DFT results

Au(100)/SrSe(100) by r2SCAN+rVV10 (remark: this method failed a lab check: work of separation) => separation work 0.998 J/m²
NbGa3(112)/TiAl3(112) by r2SCAN+rVV10 => separation work 3.58 J/m², shortest distance across the interface 2.63 Å, junction contact potential 0.121 eV
ZnO(11-20)/BaI2(100) by r2SCAN+rVV10 => separation work 0.493 J/m², shortest distance across the interface 2.65 Å, interfacial dipole energy -0.331 eV
InGaO3(0001)/MgAl2O4(111) by r2SCAN+rVV10 => separation work 2.23 J/m², shortest distance across the interface 1.70 Å, interfacial dipole energy 1.18 eV
Bi2Sn2O7(110)/Si(110) by r2SCAN+rVV10 => separation work 1.53 J/m², shortest distance across the interface 1.68 Å, interfacial dipole energy -0.585 eV
MgGeAs2(001)/BaSnO3(100) by r2SCAN+rVV10 => separation work 2.09 J/m², shortest distance across the interface 2.05 Å, interfacial dipole energy 1.28 eV
WS2(0001)/hexagonal MoTe2(0001), coincidence cell 2 by r2SCAN+rVV10 => separation work 0.315 J/m², shortest distance across the interface 3.61 Å, interfacial dipole energy 0.0571 eV
ZrB2(10-11)/Cu3Al(100), coincidence cell 3 by r2SCAN+rVV10 => separation work 3.27 J/m², shortest distance across the interface 2.21 Å, junction contact potential -0.782 eV
SrAg5(11-21)/orthorhombic BiVO4(010) by r2SCAN+rVV10 (remark: this method failed a lab check: work of separation) => separation work 0.986 J/m²
Pbcm CaNb2O4(100) on F-43m CdS(100) by r2SCAN+rVV10 => separation work 1.32 J/m², shortest distance across the interface 2.44 Å, interfacial dipole energy -1.91 eV
rhombohedral Al2O3(01-12)/TeO2(100) by r2SCAN+rVV10 => separation work 0.759 J/m², shortest distance across the interface 1.87 Å, interfacial dipole energy 0.624 eV
RuSi(100)/MgO(100) by r2SCAN+rVV10 => separation work 0.866 J/m², shortest distance across the interface 1.87 Å, interfacial dipole energy 1.91 eV
P63/mmc Ti(10-11) on Fm-3m Ir(110) by r2SCAN+rVV10 => separation work 6.78 J/m², shortest distance across the interface 2.38 Å, junction contact potential -1.03 eV
hexagonal MoTe2(0001)/Cs2SnCl6(111) by r2SCAN+rVV10 => separation work 0.257 J/m², shortest distance across the interface 3.95 Å, interfacial dipole energy 0.290 eV
CuInSe2(101)/InGaO3(0001) by r2SCAN+rVV10 => separation work 0.809 J/m², shortest distance across the interface 2.02 Å, interfacial dipole energy 0.337 eV
Si(100)/BaO2(001) by r2SCAN+rVV10 => separation work 5.87 J/m², shortest distance across the interface 1.73 Å, interfacial dipole energy 3.70 eV